We ran rVV10 on SnGeSe2 in P4/mmm and found that its compression modulus is 52 GPa.

We ran DFT-PBEsol on WMoNi2 in P4/mmm and found that its compression modulus is 271 GPa.

We ran SevenNet-l3i5 (machine-learned potential) on Ir6SnGe in P4/nbm and found that its compression modulus is 301 GPa.

We ran PET-OMAD-S (machine-learned potential) on YAu4Cu2 in I4/mmm and found that its compression modulus is 133 GPa.

When Cr8Ru in I4/mmm is calculated with MACE-MPA-0 (machine-learned potential), the compression modulus is 199 GPa.

When K2SnAs2 in Ibam is calculated with DFT (r2SCAN), the compression modulus is 21 GPa.

When La2Co3RuGe4 in P-4m2 is calculated with DFT (r2SCAN), the compression modulus is 114 GPa.

We ran MACE-MPA-0 (machine-learned potential) on ScInO3 in P2/m and found that its compression modulus is 50 GPa.

When CF2OS in P2_1/c is calculated with rVV10, the compression modulus is 11 GPa.

We ran DFT-PBEsol on KNaMnH6 in P4/nmm and found that its compression modulus is 19 GPa.

When PtNi2Si4 in R-3m is calculated with DFT-PBEsol, the compression modulus is 180 GPa.

We ran SevenNet-l3i5 (machine-learned potential) on Ti2NbWCo4Al4 in Cm and found that its compression modulus is 171 GPa.

When Zr6C2N in P-31m is calculated with DFT-PBEsol (remark: doubtful: the cell is unstable against strain in DFT), the compression modulus is 129 GPa.

We ran DFT (r2SCAN) on Co3IrNi2 in P2/m and found that its compression modulus is 214 GPa.

When SrCaAu2In8 in Pmm2 is calculated with PET-OMat-S (machine-learned potential), the compression modulus is 38 GPa.

When Ta2Ni2AlIn in P-4m2 (on the lattice of Ta2Pt2AlIn) is calculated with hybrid DFT (HSE06), the compression modulus is 84 GPa.

We ran PET-OMat-S (machine-learned potential) on Co2Ni3 in I4/mmm and found that its compression modulus is 194 GPa.

When KIrS2 in P6_3/mmc is calculated with DFT (r2SCAN), the compression modulus is 77 GPa.

We ran DFT-PBEsol on K2TeAt6 in I4/m and found that its compression modulus is 15 GPa.

We ran PET-OMat-S (machine-learned potential) on ZrTiFe2Ir2Ga2 in P-4m2 and found that its compression modulus is 192 GPa.

When TaPt6Ga in P4/mmm is calculated with DFT-PBEsol, the compression modulus is 262 GPa.

When CsRbRhCl4Br2 in I-4m2 is calculated with PET-OMat-S (machine-learned potential), the compression modulus is 10 GPa.

When Sn6NO in R-3 (lattice parameters set to V6NO values) is calculated with DFT-PBEsol, the compression modulus is 784 GPa.

When COSe in R3m is calculated with rev-vdW-DF2, the compression modulus is 6 GPa.